Calculations on PdCl₂ (space group C2/c, monoclinic) with rev-vdW-DF2 yield an average distance from Cl to its 2 nearest neighbors of 2.327 Å.

Calculations on BeBrCl (space group Pbam, orthorhombic) (1 + 1 superlattice) with PBE+D3(BJ) yield an average distance from Cl to its 2 nearest neighbors of 2.027 Å.